Simulation summary

* tantalum orthoborate (TaBO4) (I41/amd), temperature: 300, grain: 20: HSE lattice thermal conductivity along the most conductive direction at 300 K from the Boltzmann transport equation with HSE06 55.89 W m⁻¹ K⁻¹, mean phonon thermal conductivity κ_ph at 300 K for isotopically pure material (Boltzmann transport, HSE06) 48.61 W m⁻¹ K⁻¹, four-phonon scattering fraction for heat-carrying phonons at 300 K (BTE, HSE06) 2.4 %, phonon mean free path at 50% cumulative lattice thermal conductivity at 300 K (BTE, HSE06) 195.4 nm, lattice thermal conductivity κ_a at 300 K (Boltzmann transport, HSE06 hybrid functional) 44.71 W m⁻¹ K⁻¹, lattice contribution to the thermal conductivity along b at 300 K (Boltzmann transport, HSE06 hybrid functional) 44.71 W m⁻¹ K⁻¹
* AlInCuNaTe4 (I-4): r²SCAN+rVV10 calculated E_g (direct) 0.95 eV